First-principles data

atomic N adsorbed on bare Si(111), with adatoms and rest atoms (2×2), adsorbate density 0.65 nm^-2 by r2SCAN+rVV10 (remark: some Bader basins are ill defined) => total Bader charge summed over the adsorbate atoms, net of nuclear charge -2.16 e
Ni(acac)2 adsorbed on Al/Ni-terminated NiAl(110) precovered with 1.2 acac per nm², 1.64 nm² cell, acac: acetylacetonate by rev-vdW-DF2 => q_Bader(ads) -2.20 e, ΔΦ (after minus before adsorption) -0.37 eV
CH3CH(CH3)OH on Ru(0001) with 2.9 preadsorbed PF3 per nm², slab cell with a surface area of 1.02 nm² by rev-vdW-DF2 => q_Bader(ads) 0.09 e, ΔΦ (after minus before adsorption) -0.74 eV, ω_max of the adsorbate (harmonic) 3534 cm⁻¹
CH2OH on EtCp-precovered Ir(211) (1.6 EtCp/nm²), slab cell with a surface area of 1.82 nm² by rev-vdW-DF2 => q_Bader(ads) -0.16 e, ΔΦ (after minus before adsorption) -0.15 eV, ω_max of the adsorbate (harmonic) 3552 cm⁻¹
CH2OH adsorbed on the Mo(321) surface with 1.8 preadsorbed acetylacetonate ligands per nm², 1.67 nm² cell, acac: acetylacetonate by rev-vdW-DF2 (remark: the layer has a lower arrangement that the search missed) => q_Bader(ads) -0.45 e, ΔΦ (after minus before adsorption) -0.04 eV, ω_max of the adsorbate (harmonic) 3191 cm⁻¹
Si2H6/RhSi(011) (MnP-type, b < a < c setting, Si-terminated) with 8.8 Cl/nm² preadsorbed, slab cell with a surface area of 1.58 nm² by rev-vdW-DF2 (remark: an adsorbed state may be short-lived) => q_Bader(ads) 0.02 e, ΔΦ (after minus before adsorption) 0.03 eV, ω_max of the adsorbate (harmonic) 2171 cm⁻¹
CH3C(CH2)NCH adsorbed on Ni/Si-terminated NiSi(010) (axes b < a < c) by rev-vdW-DF2 => q_Bader(ads) -1.74 e, ΔWF on adsorption, 1.16 nm² per adsorbate -0.80 eV, ω_max of the adsorbate (harmonic) 3053 cm⁻¹
SiH3Cl adsorbed on Co/Si-terminated CoSi(100) precovered with 1.9 (Cp) per nm², 1.56 nm² cell by rev-vdW-DF2 (remark: it may split as it lands) => q_Bader(ads) -0.26 e, ΔΦ (after minus before adsorption) 0.13 eV, ω_max of the adsorbate (harmonic) 2095 cm⁻¹
SiHMe3 adsorbed on GaN(0001), with OH on three in four of the top Ga atoms and H2O on the rest, coverage 0.95 per nm², intact by r2SCAN+rVV10 (remark: the slab has an unscreened polarization field; the surface is metastable, as it has a lower form) => total Bader charge summed over the adsorbate atoms, net of nuclear charge 0.00 e, E_vac(after adsorption) − E_vac(before adsorption) 0.19 eV
OH on α-SiO2(0001) (quartz) with 9.7 F/nm², intact molecule, surface coverage 0.70 nm^-2 by r2SCAN+rVV10 => total Bader charge summed over the adsorbate atoms, net of nuclear charge -0.01 e, E_vac(after adsorption) − E_vac(before adsorption) -0.06 eV, size of the Hirshfeld-partitioned spin moment on the adsorbed species 0.96 μ_B
SiH3SiH2 adsorbed on Br-precovered (7.4 nm⁻²) Si-terminated Mo3Si(110), slab cell with a surface area of 1.35 nm² by rev-vdW-DF2 (remark: the layer rearranges into a higher form than its reference, and a lower one may exist; an adsorbed state may be short-lived) => q_Bader(ads) 0.11 e, ΔΦ (after minus before adsorption) -0.11 eV, ω_max of the adsorbate (harmonic) 2183 cm⁻¹
MoCl5 adsorbate on a fluorinated anatase TiO2(101) slab with 5.2 nm⁻² terminal F and 5.2 nm⁻² bridging F, intact molecule, surface coverage 0.86 nm^-2 by r2SCAN+rVV10 (remark: the gap nearly closes, so it's sensitive to the cell and method) => total Bader charge summed over the adsorbate atoms, net of nuclear charge 0.25 e, E_vac(after adsorption) − E_vac(before adsorption) -0.32 eV, size of the Hirshfeld-partitioned spin moment on the adsorbed species 0.72 μ_B
atomic F adsorbed on Al-terminated γ-TiAl(110) precovered with 17.5 Al per nm², slab cell with a surface area of 1.37 nm² by rev-vdW-DF2 => q_Bader(ads) -0.99 e, ΔΦ (after minus before adsorption) -0.04 eV, ω_max of the adsorbate (harmonic) 315 cm⁻¹
Rh(CH2CHCH)(CO)2* on Rh(100) by rev-vdW-DF2 => q_Bader(ads) -0.51 e, ΔWF on adsorption, 1.16 nm² per adsorbate -0.03 eV, ω_max of the adsorbate (harmonic) 3013 cm⁻¹
Co(CO)4 adsorbed on the Al/Co-terminated (110) surface of CoAl precovered with Al at 14.3 nm⁻², slab cell with a surface area of 0.91 nm² by rev-vdW-DF2 => q_Bader(ads) -0.74 e, ΔΦ (after minus before adsorption) 0.75 eV, ω_max of the adsorbate (harmonic) 2060 cm⁻¹